## zincblende Si0.5Ge0.5 (F-43m, cubic), Si monovacancy (V_Si), an ordered alloy, charge -3, spin 1/2, about C2v symmetry, nucleus: Ge with 4 Si at 2.40 to 2.41 Å, 4.16 Å from the atom with the most spin, mean of 4 alike
PBEsol on HSE06 geometries results
remark: the isotropic part lacks core polarization
⁷³Ge isotropic HF parameter a: -5.63 MHz
anisotropic ⁷³Ge hyperfine coupling constant b (A∥ = a + 2b): -0.88 MHz

## argutite (GeO2), Ge monovacancy (V_Ge), charge -1, spin 1/2, about Cs symmetry, nucleus: Ge with 6 O at 1.85 to 1.93 Å, 2.7 Å from the atom with the most spin
HSE06 results
remark: the state is in doubt; the isotropic part lacks core polarization
⁷³Ge isotropic HF parameter a: 4.91 MHz
anisotropic ⁷³Ge hyperfine coupling constant b (A∥ = a + 2b): 0.11 MHz